Calculated properties

[r2SCAN+SOC] Cu₂AuPd₂ in C2/m, no. 12, (0 0 1) surface plane, slab thickness = 12.9 Å: electron work function = 4.57 eV